Simulation summary

Calculations on a top Ni atom (originally bonded to 5 Cl) carrying 1 CH3COO (the surface has 1 Cl fewer) on (10-14)-oriented NiCl2 surface (1.44 nm^2 surface supercell) with r2SCAN+rVV10 yield a Bader charge of the Ni atom of 1.16 e, a total Bader charge of the ligands of -0.63 e, an outward displacement of the Ni atom of -0.01 Å, a length of the Ni atom's shortest bond to the surface of 2.30 Å and a number of the Ni atom's remaining bonds to the surface of 4.